Simulation summary

Compound & Case & Method & Remark & Result \\
\hline
Si(100) 2×1 with both atoms of every dimer bearing one H & etch step (*Ge)2(*SiH)SiF + HF(g) → (*Ge)2SiF2 + *SiH2 (HF breaking the Si-Si dimer bond; Ge in place of two of the site's Si neighbours), 1.18 nm² surface cell & RPBE//r2SCAN+rVV10 & not checked against measurements & adsorption energy before reaction (negative if bound) -0.07 eV; reaction energy (from the separated reactants to the product) -0.97 eV \\
alpha-cristobalite SiO2 (101) surface, single silanol coverage 4.9 /nm² & reaction O-H* + SiMe3(OEt) → O-SiMe2(OEt)* + CH4 (first ligand exchange), 1.63 nm² surface cell & ωB97M-V//r2SCAN+rVV10 with a CCSD(T) cluster correction & not checked against measurements & adsorption energy before reaction (negative if bound) -0.87 eV; reaction energy (from the separated reactants to the separated products) -2.01 eV; reaction energy (from the separated reactants to the adsorbed products, before desorption) -2.21 eV; desorption energy of the gaseous product 0.19 eV \\